r2SCAN on r2SCAN+rVV10 geometries run on clean (101)-oriented anatase-type TiO2 surface, surface Ti atom (bonded to 5 O and H; 0.8 Å below the adsorbate-free surface's top heavy atom) beside intact adsorbed SiH3(NiPr2), coverage 0.86 per nm² finished: ground-state partial charge on Ti from Bader analysis = 2.26 e
r2SCAN on r2SCAN+rVV10 geometries run on Cl-covered Si(100)-p(2×1) with all dimers doubly occupied (one Cl per dimer Si), Ti atom (in I3Ti; bonded to 3 I, and to Cl of the surface) of reacted TiI4 (split into ClI3Ti (with Cl from the slab, with no bond to the surface) and I (on Si)), coverage 0.85 per nm² (remark: other products may be lower; less sure, as electrons probably drifted into a level that the hole pulls down) finished: Bader atomic charge q(Ti) in the core-hole final state, hole charge counted = 1.37 e, adsorbate's uptake of Bader electrons in response to core ionisation (overstates the charge transfer) = 0.37